Simulation summary

HfNb2Mo (P4/mmm) by r2SCAN+SOC → DOS within ~0.2 eV of EF 1.166 states/eV per atom, Fermi velocity averaged over the Fermi surface 4.192 10⁵ m/s
(112̄0) NiCu₂Al surface (No. 160), 5.2 Å slab by r²SCAN → surface energy σ 1.68 J m-2
BaMg2P2O8 (P-3), (10-11) surface, 8.0 Å film by HISS → theoretical minimum direct energy gap 6.855 eV
(110) BaSr₃Zn₂ surface (No. 12), 4.3 Å slab by GGA-PBEsol → work function 2.39 eV
(100) Ta₂NbMo₈ surface (No. 12), 7.8 Å slab by HSE12s → theoretical bandgap 0.00 eV
(001) Rh₂In₉ surface (No. 14), 9.7 Å slab by HSE → DOS within ~0.2 eV of EF 0.356 states/eV per atom
(001) CrAsTe surface (No. 198), 6.3 Å slab by HSE (remark: doubtful: the k-points may have missed a band edge, or a crossing of bands) → electron affinity χ 4.44 eV
Sn3Ge3STe5 (P1), neutral Sn vacancy (next to 6 Te), 24-atom cell, from the pure elements by PET-MAD-S 1.6 (machine-learned potential) → formation enthalpy 0.43 eV
KRuO₄ (potassium perruthenate) (No. 88), (001) facet, 12.6 Å slab by r²SCAN → mean NN distance 1.899 angstrom, film thickness (nucleus to nucleus) 11.29 angstrom, minimum distance between any two atoms 1.717 angstrom
CaIr₂Sn₂ (No. 67), Zr_Ca defect, substitution level 1/6 by rev-vdW-DF2 (remark: doubtful: it includes the strain energy of another functional's geometry) → substitution energy 0.58 eV
Ag8Cu (P-31m), (0001) surface, 20.8 Å film by GGA-PBEsol → surface energy σ 1.00 J m-2
In₃Ga₃SSe₅ (No. 8), two-dimensional crystal, number of layers: 1 by mBEEF → E_vac − E_VBM 6.28 eV
Ge₃Si₃N₈ (No. 174), C_Ge defect, substitution level 1/6 by r²SCAN → median of the energy distribution of optical transitions 9.868 eV
L12 NbRu₃ (No. 221), Ag_Nb defect, substitution level 1/8 by r2SCAN-L → DOS within ~0.4 eV of EF 1.148 states/eV per atom
ScGaAl₂N₄ (No. 6) by PET-OMat-S+D3(BJ) (machine-learned potential) → modulus of rigidity (Hill average) 83.15 GPa, Hill Young's modulus EH 215.2 GPa, Hill-averaged Poisson ratio 0.294, speed of sound (longitudinal, polycrystalline) 8.416 km/s, aggregate shear-wave velocity VS 4.545 km/s, Debye temperature from elastic constants 667.5 K
Ba₆NiCu (No. 163) by SevenNet-l3i5 (machine-learned potential) → modulus of rigidity (Hill average) 10.03 GPa, Hill Young's modulus EH 26.78 GPa, stiffness matrix element C11 39.28 GPa, stiffness matrix element C12 18.12 GPa, stiffness matrix element C13 21.50 GPa, stiffness matrix element C33 44.07 GPa